DFT results

Task: estimate the r²SCAN on r²SCAN+rVV10 geometries result for the reaction Si-O + HCl → Si-Cl + H-O of one molecule with one Si-O bond in low-k organosilicate glass (SiCOH) with a 1:1 CH3:Si ratio (Si22C22O33H66 supercell) (attack at the Si of one SiO3C1 unit, 1.63 Å bond taken as typical, leaving O shared by 2 Si with a bridging angle of 133°) (remark: barely checked against measurements; the glass is a bond-switching model; probably about 0.2 eV too low, to judge by coupled cluster on molecules).
Answer: barrier height ΔE‡ relative to the infinitely separated molecule and glass 1.48 eV and energy barrier relative to the most stable pre-reaction complex at the bond 1.27 eV

Task: estimate the transition-state theory on RPBE//r²SCAN+rVV10 result for the reaction N-BCl2* + N2H4 → N-BCl(NHNH2)* + HCl (co-reactant's ligand exchange; following N-H* + BCl3 → N-BCl2* + HCl; the grafted B is bonded to one NH of the surface) on β-Si3N4(0001) substrate with reactive-site densities of 6.0 NH2/nm² and 6.0 NH/nm² (periodic surface cell, 1.50 nm²) (remark: r2SCAN+rVV10 missed its lab check on barriers; the products lie above the transition state).
Answer: decadic logarithm of the rate per available site in 1/s, from the gas phase over the barrier, at 1 Torr and 200 °C -3.4, decadic logarithm of the rate per available site in 1/s, from the gas phase over the barrier, at 1 Torr and 300 °C -2.7, decadic logarithm of the rate per available site in 1/s, from the gas phase over the barrier, at 1 Torr and 400 °C -2.3, log10(k/s⁻¹) from the adsorbed state at 100 °C 4.4, log10(k/s⁻¹) from the adsorbed state at 200 °C 6.2 and log10(k/s⁻¹) from the adsorbed state at 300 °C 7.4

Task: estimate the optB88-vdW//r²SCAN+rVV10 result for tetrakis(dimethylamido)titanium adsorbed on a full inhibitor layer of butanethiol (bound by BuSH → C4H9S* + ½ H2; 5.7 per nm²), less one molecule per cell, on bare Ru(0001) (1.57 nm² cell) (remark: not checked against measurements).
Answer: E_ads of the molecule (negative = bound) -0.86 eV

Q: What does BEEF-vdW on rescaled rev-vdW-DF2 geometries give for substitutional Rh at a site 2.2 Å below the Ir(111) surface (remark: the same calculation in rev-vdW-DF2 missed its lab check on pure metals)?
A: The energy to replace one iridium atom with rhodium using the elemental solids as reservoirs is -0.11 eV and the E_segr from a like site at 4.4 Å depth to this site (negative if exothermic) is -0.04 eV.

Task: estimate the B2GP-PLYP-D3(BJ)//ωB97X-D3(BJ) result for gaseous CF3CF=CHF (name: (Z)-1,2,3,3,3-pentafluoropropene) (remark: the ion is twisted about the double bond; the ion is at best metastable).
Answer: EA_adiab -0.08 eV

Q: What does r²SCAN+rVV10 give for one Ar atom in phosphosilicate glass (PSG) with P:Si = 1:8 (Si32P4O74 model) (saddle point at the diffusion bottleneck in one simulation cell, ring of 9 Si + 1 P + 10 O, center 2.23 Å from the nearest unperturbed host atom, closest contact d(Ar–O) = 2.70 Å) (remark: the glass is a bond-switching model)?
A: The Ar Bader charge is 0.00 e, the maximum displacement d_max of any glass atom is 0.67 Å and the strain energy E_strain of the host glass is 0.57 eV.

Task: estimate the PBE0-D3(BJ)//ωB97X-D3(BJ) result for the gas-phase dissociation Rh(EtCp)(C2H4)2 → Rh(C2H4)2 + EtCp (remark: not checked against measurements).
Answer: bond cleavage energy at 0 K 3.35 eV

Task: estimate the ωB97M-V//ωB97X-D3(BJ) result for the gas-phase dissociative ionization e⁻ + ZrEtCl2 → ZrEtCl + Cl⁺ + 2 e⁻ (remark: not checked against measurements; a ground state's spin is unsure).
Answer: 0 K thermochemical limit for the reaction 18.38 eV

Q: What does scalar-relativistic CCSD(T) give for the Fe–Fe pair (neutral atoms, isolated) (energies in the center-of-mass system, collision at zero impact parameter, lowest state found) (remark: not checked against measurements; less sure, as one determinant describes the pair poorly)?
A: The minimum internuclear distance at a collision energy of 1 eV is 1.762 Å and the minimum internuclear distance at a collision energy of 3 eV is 1.562 Å.

Task: estimate the r2SCAN result for the 13 non-hydroxyl O atoms (those within 4 Å of the defect) at interstitial H (charge -1; as a hydroxyl; nearest metals Ga at 2.4 Å, Zn at 2.5 Å, Zn at 2.5 Å, Zn at 2.9 Å and Ga at 3.1 Å) in low-density a-InGaZnO4 (ρ = 5.53 g/cm³) (remark: not checked against measurements; a learned potential made the glass; it may ionize in a larger cell; metals trap two of the electrons, and in HSE06 such forms are almost never as stable as charge +1; includes a lasting rearrangement of the glass; without the cell's charged background, about 0.2 eV higher per unit of positive charge).
Answer: mean O 1s binding energy shift in the initial-state approximation, relative to the same atoms without the defect -0.11 eV

Task: estimate the r²SCAN + T-matrix and Boltzmann transport result for an interstitial Mg atom (Mg_i) in Si (defects of charge +2 at 1 × 10²⁰ cm⁻³, no scattering by free electrons or holes) (remark: this method missed its lab check on dopants that give free carriers).
Answer: average phonon-defect scattering rate at 1 THz due to force-constant changes only 0.012 ns⁻¹, average phonon-defect scattering rate at 1.5 THz due to force-constant changes only 0.069 ns⁻¹, average phonon-defect scattering rate at 2 THz due to force-constant changes only 0.25 ns⁻¹, average phonon-defect scattering rate at 3 THz due to force-constant changes only 2.5 ns⁻¹, average phonon-defect scattering rate at 4 THz due to force-constant changes only 31 ns⁻¹ and average phonon-defect scattering rate at 6 THz due to force-constant changes only 94 ns⁻¹

Task: estimate the r2SCAN result for an O vacancy decorated with NH near the interface of amorphous Al2O3 on amorphous InGaZnO4 (a-InGaZnO4 side of interface 1, d = 0.2 Å) (remark: one site in one model; not checked against measurements).
Answer: EB vs. free NH radical, positive if bound, constant charge +1 3.50 eV and EB vs. free NH radical, positive if bound, constant charge 0 4.50 eV

Task: estimate the CCSD(T)//ωB97X-D3(BJ) result for gas-phase negative ion formation via e⁻ + AlFBr → AlBr⁻ + F (remark: not checked against measurements).
Answer: 0 K thermochemical limit for the reaction 4.38 eV

Task: estimate the transition-state theory on optB88-vdW//r²SCAN+rVV10 result for the reaction O-H* + Ru(cymene)(chd) → O-Ru(chd)(cymene·H)* (Ru(cymene)(chd) = (1,3-cyclohexadiene)(p-cymene)ruthenium) on methylated amorphous SiO2 (a model of SiOCH), with 2.8 Si-CH3 and 1.4 OH per nm² (1.45 nm² cell, gas at 10 Pa) (remark: r2SCAN+rVV10 missed its lab check on sticking probabilities; a lower path may exist; one patch of a glass that a learned potential made; the product can fall back, so it assumes a further step that takes 1 s; the slab may have a lower form; with estimated vibrations).
Answer: log10(r_net / s⁻¹) per site at 150 °C, competing reactions neglected -11.2, log10(r_net / s⁻¹) per site at 250 °C, competing reactions neglected -12.2, log10(r_net / s⁻¹) per site at 350 °C, competing reactions neglected -12.9 and log10(r_net / s⁻¹) per site at 450 °C, competing reactions neglected -13.3

Task: estimate the HSE06 result for an O vacancy complexed with a N-for-O substitution (VO–NO) in HfSiO4 in I41/amd (charge 0, spin 1/2, about Cs symmetry, nucleus: Si with 1 N at 1.63 Å and 2 O at 1.64 Å, with the most spin) (remark: this charge is never the stable one; the isotropic part lacks core polarization).
Answer: ²⁹Si isotropic hyperfine coupling constant -286 MHz and anisotropic part b of the silicon-29 hyperfine interaction (where A∥ = a + 2b) -36.4 MHz

Q: What does transition-state theory on r²SCAN+rVV10 give for bis(ethylcyclopentadienyl)ruthenium adsorbed on NH-functionalized TiN(111) with all sites of the next N plane taken by NH (0.93 nm² slab cell, gas phase at 10 Pa) (remark: not checked against measurements)?
A: The base-10 logarithm of the equilibrium fractional coverage of the intact adsorbate at 250 °C, without reactions is -4.6.

Q: What does r2SCAN give for an O atom (bonded to 1 In, 1 Ga and 1 Zn; 3.04 Å from the defect) at an O vacancy (charge +2; the missing O was bonded to 3 In and 1 Ga; nearest metals In at 2.0 Å, In at 2.4 Å, In at 2.7 Å, Ga at 2.9 Å and In at 3.2 Å) in amorphous 4:2:3 indium-gallium-zinc oxide (remark: not checked against measurements; a learned potential made the glass; without the cell's charged background, about 0.2 eV higher per unit of positive charge; with the core hole its sign may differ)?
A: The O 1s XPS binding energy shift (initial-state approximation) referenced to the mean of all O sites in the defect-free film is -0.02 eV and the defect-induced initial-state shift in the O 1s binding energy of the same atom is 0.21 eV.

Task: estimate the ωB97M-V//PBE0-D3(BJ) result for the gas-phase reaction HfCl3(NHiPr) → HfHCl3 + HN=CMe2 (remark: not checked against measurements).
Answer: ΔH_rxn at 298 K 208.7 kJ/mol, free energy change ΔG for the reaction at 298 K, 1 bar 157 kJ/mol, free energy change ΔG for the reaction at 500 K, 1 bar 119 kJ/mol and free energy change ΔG for the reaction at 700 K, 1 bar 82 kJ/mol

Task: estimate the r²SCAN+rVV10 result for epitaxial Ag strained to the in-plane lattice of Mg(0001) (3 atomic layers thick).
Answer: work function Φ 4.19 eV, minimum first-layer–substrate Mg distance 2.83 Å, abs(μ_spin) per atom (Hirshfeld, top layer) 0.00 μ_B and d-band center of the top layer relative to the Fermi level -4.22 eV

Task: estimate the PBEsol ΔSCF on r²SCAN+rVV10 geometries result for a surface Si atom (bonded to 4 Ni and Si, and to Cl and Mo of the adsorbate; level with the adsorbate-free surface's top heavy atom) beside intact adsorbed MoCl5 on bare, unpassivated NiSi(010) (space group No. 62, Pnma setting, b shortest) (surface coverage 0.89 nm⁻²) (remark: its lab check passed, but had no case like this; the thin slab distorts; the surface is metastable, as it has a lower form; partly dissociated, with a bond stretched by over 18%; at best metastable, as a reacted form is lower).
Answer: Si 2p3/2 XPS peak position on a Fermi-referenced binding-energy scale calibrated with one measured line 100.18 eV and silicon 2p3/2 core-electron binding energy shift (ΔCEBE) from the same level in the substrate 0.41 eV

Task: estimate the harmonic transition-state theory on r²SCAN+rVV10//rev-vdW-DF2 result for SiH3OC(CH3)(CHC(CH3)(O))* → SiH3* + acac* on Rh(111) (acac: acetylacetonate) (remark: the same calculation in rev-vdW-DF2 missed its lab check on barriers; a lower, chelated state may have been missed; the barrier may be far too high, as the path may not begin at the reactant's lowest pose; it probably has a faster way to split; no saddle was found on the path; the slab's lower magnetic state isn't used; a reactant or product has no intact minimum; further bonds break past the saddle).
Answer: log10 k_fwd (s⁻¹) at 200 °C 1.4, log10 k_fwd (s⁻¹) at 300 °C 3.8 and log10 k_fwd (s⁻¹) at 400 °C 5.4

Q: What does scalar-relativistic r²SCAN give for a free pair of neutral phosphorus and sulfur atoms (stationary P atom bombarded by S at the stated lab energy, classical treatment, repulsive wall only, lowest state found) (remark: not checked against measurements)?
A: The Sn at 204 eV is 318 eV Å², the Sn at 611 eV is 513 eV Å², the Sn at 2035 eV is 762 eV Å² and the Sn at 6105 eV is 953 eV Å².

Task: estimate the CCSD(T)//PBE0-D3(BJ) result for the gas-phase reaction CH2CHNH2 → C2H2 + NH3 (remark: not checked against measurements).
Answer: ΔrH(298 K) 127.4 kJ/mol

Task: estimate the r²SCAN+rVV10//rev-vdW-DF2 result for the Mo(CH2CHCH2)(CH2CHCH)* fragmentation step giving Mo(CH2CHCH2)* + CH2CHCH* on an Mo(110) slab (remark: this method puts whole depositions too far uphill).
Answer: ΔE_rxn (species adsorbed separately) -0.03 eV